## amorphous SiO2 with 4.1 OH per nm², band of the bend of OH bonded to Si (the lower in wavenumber of 2 such; 2 modes per cell) at the reacting site after the step O-H* + SiMe3(OMe) → O-SiMe2(OMe)* + CH4, 1.5 nm² cell
GGA-PBEsol results
remark: such values missed their lab check in r2SCAN+rVV10; one small patch, and a learned potential made the glass; the product may have lower forms
harmonic wavenumber (intensity-weighted mean): 1109 cm-1